FeLaSi [P4/nmm] by DFT-PBE (remark: doubtful: it includes the strain energy of another functional's geometry) -> E_form -0.51 eV/atom
PbGeSi6C6Sn2 [Pm] by DFT-r2SCAN -> E_form 0.26 eV/atom
Ta₂HfV₂C₅ [Imm2] by DFT-PBEsol (remark: doubtful: it includes the strain energy of another functional's geometry) -> E_form -0.61 eV/atom
SiSe₂, 2D slab by DFT-PBE -> E_form -0.45 eV/atom
SiGeO4 [C2221] by DFT-PBEsol -> E_form -2.28 eV/atom
AlGa3N2P2 [P3m1] by r²SCAN+D3(BJ)-ATM -> E_form -0.41 eV/atom
Al₂Ga₂InN₅ [Cm] by PET-OMat-S+D3(BJ) (machine-learned potential) -> E_form -0.84 eV/atom
Ti2N2S [Cmc21] by SevenNet-0 (machine-learned potential) -> E_form -1.29 eV/atom
Ag₄SeTe [Pc] by DFT (LDA) (remark: doubtful: it includes the strain energy of another functional's geometry) -> E_form 0.04 eV/atom
Li4Ag2InBi [R3m] by DFT-PBEsol -> E_form -0.34 eV/atom
Sn₃K₈SiO₁₂ [Pm] by DFT-PBEsol -> E_form -1.82 eV/atom
Al₃Ga₃As₂N₄ [Cm] by DFT-PBEsol -> E_form -0.67 eV/atom
VS₂ [R3̄m], 2D slab, 1 layer by DFT (LDA) (remark: doubtful: it includes the strain energy of another functional's geometry) -> E_form -1.00 eV/atom
β-PtI2 [P21/c] by PET-OMat-S (machine-learned potential) -> E_form -0.30 eV/atom; vs lab value: PtI2 (phase not stated): formation enthalpy = -17.15 kJ/mol (298 K)
CuCoSi₄ [R3̄m] by BLYP (remark: doubtful: it includes the strain energy of another functional's geometry) -> E_form 0.13 eV/atom
TiNaAgO₃ [C2/c] by AM05 -> E_form -1.94 eV/atom
HgCdV₁₂Ge₂ [Fm3̄] by DFT-PBEsol -> E_form -0.06 eV/atom
InScN₂ [P2/m] by DFT (LDA) (remark: doubtful: it includes the strain energy of another functional's geometry) -> E_form -1.18 eV/atom
Hg₇Se₂Te₅ [Cm] by DFT-r2SCAN -> E_form -0.20 eV/atom
CsRbZn2Br6 [P-6m2] by PET-OMat-S (machine-learned potential) -> E_form -1.36 eV/atom
Sr₄TeS₃ [Pm3̄m] by MACE-MPA-0 (machine-learned potential) -> E_form -1.98 eV/atom
hexagonal Li3Sb [P63/mmc] by DFT-r2SCAN (remark: doubtful: it includes the strain energy of another functional's geometry) -> E_form -0.76 eV/atom
NbVC [P21/m] by optB88-vdW (remark: doubtful: it includes the strain energy of another functional's geometry) -> E_form -0.48 eV/atom
NbP [I4₁md] by DFT (LDA) (remark: doubtful: it includes the strain energy of another functional's geometry) -> E_form -1.09 eV/atom